We ran r²SCAN+rVV10 on the reaction 1/2 F2(g) → F(surface) on initially bare RuAl(110), after adsorbing 16.0 F per nm² (1.00 nm² cell) (remark: this method missed its lab check; a rebuilt layer, which a real surface needn't reach; r2SCAN+rVV10's magnetism here may be an artefact) and found that its average reaction energy from zero to this coverage is -4.28 eV and its mean reaction energy between 12.0 nm⁻² and this coverage is -4.16 eV.
When an O atom (bonded to 1 In, 1 Ga and 2 Zn at 1.97 to 2.15 Å) in amorphous phase of In-Ga-Zn-O with 4:2:3 cation stoichiometry (undefected host, quenched structure no. 2) is calculated with r²SCAN with semicore states (remark: such values missed their lab check; a learned potential made the glass), the ¹⁷O quadrupole coupling C_Q (eQV_zz/h) is 3.91 MHz.
We ran r²SCAN-D4//ωB97X-D3(BJ) on the gas-phase dissociation LaCl2(NEtMe) → LaCl(NEtMe) + Cl (remark: not checked against measurements) and found that its D_0 is 5.36 eV.
When P replacing Ru at the I2 fault, (0001) plane, in hexagonal Ru in P6_3/mmc, No. 194 is calculated with r2SCAN (remark: not checked against measurements), the segregation energy at the site closest to the fault plane (negative = bound) is -0.423 eV.
When C on O's site with added F near the interface of amorphous Al2O3 on amorphous InGaZnO4 (1.2 Å into the amorphous InGaZnO4 from interface 1) is calculated with r2SCAN (remark: one site in one model; shallow levels aren't counted; a nearby site is lower; a lower state of another sort isn't counted; includes a wider rearrangement of the stack), the stable charge state q for any EF in the a-InGaZnO4 gap is 3 e.
When an In atom (bonded to 5 O; 3.61 Å from the defect) at interstitial H (charge +1; as a hydroxyl; nearest metals Zn at 2.2 Å, In at 2.6 Å, Ga at 2.7 Å, In at 2.8 Å and Ga at 2.9 Å) in amorphous InGaZnO4 is calculated with r2SCAN (remark: not checked against measurements; a learned potential made the glass; without the cell's charged background, about 0.2 eV higher per unit of positive charge; with the core hole its sign may differ), the ΔEB(In 1s, initial state) with respect to the pristine-film In average is 0.28 eV and the initial-state ΔBE(In 1s) vs. the same atom without the defect is -0.11 eV.
When an isolated neutral Fe–Rb atom pair (positive sign corresponds to δ+ on Rb, lowest electronic state obtained) is calculated with scalar-relativistic r²SCAN, the dipole at 2 Å internuclear separation is 5.77 D, the dipole at 2.2 Å internuclear separation is 6.06 D, the dipole at 2.4 Å internuclear separation is 6.30 D and the dipole at 2.6 Å internuclear separation is 6.59 D.
When an isolated neutral F–Ga atom pair (collision: head-on, energy: CM frame, electronic state: lowest found) is calculated with scalar-relativistic LDA (remark: not checked against measurements), the r_min(E = 1000 eV) is 0.4072 angstrom and the r_min(E = 3000 eV) is 0.2648 angstrom.
We ran r²SCAN+rVV10 on a pseudomorphic Al overlayer on Re(0001) (3 ML film) and found that its WF is 3.91 eV, its d_min between first-ML atoms and substrate Re is 2.69 angstrom and its unsigned Hirshfeld spin moment per atom in the outermost layer is 0.00 μB.
When yttrium-doped wurtzite AlN (16.7% of cation sites) ((0001) film, equibiaxial strain +1%, one SQS realization, cell contents Al40Y8N48) is calculated with r²SCAN+rVV10, the CN_eff(Al) is 4.0, the average bond distance of Al to its bonded neighbors is 1.915 angstrom, the CN_eff(Y) is 4.1, the average bond distance of Y to its bonded neighbors is 2.219 angstrom, the CN_eff(N) is 3.7 and the average bond distance of N to its bonded neighbors is 1.933 angstrom.
When Cu on C's site in C in Fd-3m (neutral, 3 unpaired electrons) is calculated with r²SCAN + T-matrix and Boltzmann transport (remark: this method missed its lab check; leaves out scattering by the defect's spin or reorientation), the n_defect for a 10% reduction in κL at 300 K is 1.6e+18 per cm³ and the n_defect for a 50% reduction in κL at 300 K is 2.4e+19 per cm³.
When Ru_Ni in trigonal Ni2Al3 in P-3m1, No. 164 is calculated with PBEsol (remark: not checked against measurements), the formation energy relative to the most stable Ru site in the extreme Ni-rich limit, where a native defect has zero formation energy is 0.77 eV, the formation energy relative to the most stable Ru site in the extreme Al-rich limit, where a native defect has zero formation energy is 0.00 eV and the relative formation energy of Ru (most stable site = 0) at chemical potentials midway between the two limits is 0.31 eV.
When the gas-phase reaction Al(dmap)I2 → Al(CH3N(CH2)CH3)I2 + CH3CHO (dmap: 1-dimethylamino-2-propoxide) is calculated with rev-vdW-DF2//PBE0-D3(BJ) (remark: the same calculation in ωB97M-V missed its lab check on main-group barriers; the saddle lies below the separated products), the ΔH‡ at 298 K for one step is 238.8 kJ mol⁻¹.
When an H atom (of a hydroxyl; nearest O at 0.990 and 1.81 Å; its O has Zn at 1.92 Å (which has 3 O), Zn at 2.04 Å (5 O)) at an O vacancy holding two H (charge +2; as one H on metal and a hydroxyl; the missing O was bonded to 1 In, 1 Ga and 2 Zn; nearest metals Ga at 1.9 Å, Zn at 2.0 Å, Zn at 2.2 Å, In at 3.1 Å and Ga at 3.5 Å) in amorphous phase of In-Ga-Zn-O with 1:3:6 cation stoichiometry is calculated with r2SCAN (remark: such values missed their lab check, which had only other elements; a learned potential made the glass), the ²H QCC (C_Q) is 0.223 MHz and the quadrupole asymmetry parameter η is 0.08.
We ran PBEsol on a rutile cell of 8 TiO2 formula units in which 2 Sc and 2 Ta occupy Ti sites (lowest arrangement found, stress-free, space group Ima2, the ideal rutile cell's axes a ≤ b, single domain at 0 K and fixed strain) (remark: the same calculation in r2SCAN+rVV10 missed its lab check; a very soft mode makes the permittivity uncertain along one axis; functionals disagree on whether it's polar; the cell is polar, so this may be a frozen ferroelectric's response; undoped rutile TiO2 comes out much too soft) and found that its smallest eigenvalue of the static dielectric tensor is 33.2, its second-largest eigenvalue of the total (electronic + ionic) dielectric tensor is 71.1 and its maximum principal static relative permittivity is 740.
We ran r²SCAN+rVV10 on a free-standing (01-11) film of 6 cation layers cut from hexagonal (P-3m1) La2O3 (indexed on a 3.9 × 3.9 × 6.1 Å cell, 2×1 cell, with 1 × (O replaced by 2 F) on each face per 55 Å² cell) (remark: not checked against measurements) and found that its avg. cation Bader charge, cation layer no. 1 from surface, avg. of both faces is 2.12 e, its avg. cation Bader charge, cation layer no. 2 from surface, avg. of both faces is 2.08 e and its avg. cation Bader charge, cation layer no. 3 from surface, avg. of both faces is 2.08 e.
We ran rev-vdW-DF2 on Ir(211) with adsorbed CF2CO (remark: this method missed its lab check on binding energies) and found that its harmonic-oscillator adsorption free energy at 10 Pa, 200 °C is -1.93 eV, its harmonic-oscillator adsorption free energy at 10 Pa, 300 °C is -1.63 eV and its harmonic-oscillator adsorption free energy at 10 Pa, 400 °C is -1.32 eV.
We ran optB88-vdW//rev-vdW-DF2 on the Mo(CH3)Cl3* + H* → MoCl3* + CH4* step on the (110) surface of Mo (remark: the same calculation in rev-vdW-DF2 missed its lab check; a bond is so stretched that an adsorbate may be little more than its pieces; probably too high; only an estimate, as no saddle converged; further bonds break past the saddle) and found that its barrier height from the separately adsorbed reactants is 1.25 eV.
We ran r²SCAN+rVV10 on the etch step (*Si)2(*SiH)SiF + F2(g) → (*Si)2SiF2 + *SiHF (F2 breaking the Si-Si dimer bond) on H-terminated Si(100)-(2×1), one H per dimer atom (1.18 nm^2 surface supercell) and found that its length of the new Si-F bond in the product (shorter of two) is 1.59 Å and its length of the new Si-F bond in the product (longer of two) is 1.60 Å.
We ran TASK on r²SCAN geometries on InAs (F-43m) with Se on 1.56% of the As sites (2.8×10²⁰ cm⁻³) (periodic array of neutral dopants, at the undoped r2SCAN+rVV10 lattice, no spin-orbit coupling) (remark: not checked against measurements; the sampled k-points may miss some valleys) and found that its penetration of the Fermi level into the conduction band is 1.134 eV.
We ran rev-vdW-DF2 on the reaction TiCl4* → TiCl3* + Cl* on N/Ti-terminated TiN(100) and found that its d(Ti–Cl) at the transition state for the bond being cleaved is 3.87 angstrom, its ν_imag of the transition state (magnitude, slab frozen) is 52 cm-1, its q_Bader(ads) at the TS is -0.98 e and its ZPVE correction to the forward barrier height is -0.02 eV.
When an extra Rh atom in amorphous HfSiO4 (charge +3, Fermi level at mid-gap, mean over cells' lowest sites) is calculated with r2SCAN (remark: not checked against measurements; a learned potential made the glass), the solution energy relative to bulk Rh is 4.50 eV and the solution energy (atomic Rh reference) is -0.91 eV.
When the reaction O-H* + HfCpCl3 → O-Hf(C5H5)Cl2* + HCl (HfCpCl3 = trichloro(cyclopentadienyl)hafnium) on Cu2O(100) with 5.6×10¹⁴ cm⁻² bridging OH (copper native oxide model) (1.43 nm² supercell, gas pressure 10 Pa) is calculated with transition-state theory on rev-vdW-DF2//r²SCAN+rVV10 (remark: this method missed its lab check on sticking probabilities; includes a rearrangement of the surface), the Arrhenius activation energy referenced to the adsorbed state at 250 °C is 0.55 eV and the log10(k/s⁻¹) from the adsorbed state at 250 °C is 7.2.
When an O atom (bonded to 1 In and 3 Zn; 3.86 Å from the defect) at interstitial H (charge -1; as H on metal; nearest metals Zn at 1.7 Å, Zn at 1.8 Å, Zn at 2.4 Å, Zn at 2.6 Å and Zn at 2.6 Å) in amorphous phase of In-Ga-Zn-O with 1:1:4 cation stoichiometry is calculated with HSE06 on r²SCAN geometries (remark: such values missed their lab check; a learned potential made the glass; usually not the lowest form at this charge), the ¹⁷O quadrupole coupling C_Q (eQV_zz/h) is -3.43 MHz.